DFT results

phonons alone in r2SCAN, at 300 K run on YB2C2 (I4/mcm), spin-orbit: if heavy finished: phonon-limited resistivity at 300 K = 14.83 μΩ cm, mean free path of electrons at 300 K in r2SCAN, with any correction for spin-orbit coupling = 10.5 nm